{"compound": "Zr6Ti10PN15", "space_group": "No. 21", "method": "hybrid DFT (HSE06)", "D(E) averaged from about 0.4 eV below to about 0.4 eV above EF [states/eV per atom]": 0.339}
{"compound": "Ag2Zn3Al2", "space_group": "No. 12", "system": "neutral vacancy on the Zn sublattice (VZn) (next to 4 Ag, 3 Al and 5 Zn), 28-atom cell", "method": "r2SCAN+D4+SOC", "D(E) averaged from about 0.4 eV below to about 0.4 eV above EF [states/eV per atom]": 0.304}
{"compound": "HfFePdAl", "space_group": "No. 119", "system": "neutral antisite Pd on the Hf sublattice (PdHf), 32-atom cell", "method": "MS0", "D(E) averaged from about 0.4 eV below to about 0.4 eV above EF [states/eV per atom]": 0.414, "total spin magnetic moment of the cell [μB]": 0.000, "highest spin magnetic moment among all atomic sites [μB]": 2.187}
{"compound": "Ti3AsN", "space_group": "No. 63", "system": "neutral antisite N on the As sublattice (NAs), 30-atom cell", "method": "DFT-PBEsol", "D(E) averaged from about 0.4 eV below to about 0.4 eV above EF [states/eV per atom]": 0.530}
{"compound": "Y2Sn3Sb", "space_group": "No. 141", "system": "neutral antisite Y on the Sn sublattice (YSn) (12-fold site), 24-atom cell", "method": "HSE12s", "D(E) averaged from about 0.4 eV below to about 0.4 eV above EF [states/eV per atom]": 0.387}
{"compound": "La3HfBi5", "space_group": "No. 193", "method": "HISS", "D(E) averaged from about 0.4 eV below to about 0.4 eV above EF [states/eV per atom]": 0.238}
{"compound": "Zr2Ta2WC5", "space_group": "No. 12", "system": "Si at the C position (SiC) (next to 3 Ta and 3 Zr), 1 in 15", "method": "hybrid DFT (HSE06)", "D(E) averaged from about 0.4 eV below to about 0.4 eV above EF [states/eV per atom]": 0.208}
{"compound": "CrGaAl2", "space_group": "I4/mmm", "system": "Sb substituting for Cr, 1 in 8", "method": "hybrid DFT (HSE06)", "D(E) averaged from about 0.4 eV below to about 0.4 eV above EF [states/eV per atom]": 0.265, "spin polarization around the Fermi energy [%]": 0.39, "total spin magnetic moment of the cell [μB]": 3.079, "highest spin magnetic moment among all atomic sites [μB]": 3.679}